DFT results

r2SCAN+rVV10 gives a Si atom (bonded to 2 C and 2 N, and to O of the surface) of intact adsorbed SiMe2(NMe2)2 on clean h-La2O3(0001) surface (coverage 0.83 × 10¹⁴ cm⁻²) a Si-C bond distance of 1.90 Å, a minimum bond distance r_min(Si–N) of 1.98 Å, a longest Si–N bond length of 1.99 Å, a d(Si–O_surf) of 1.71 Å and a perpendicular height above the outermost heavy atom of the adsorbate-free substrate of 2.1 Å.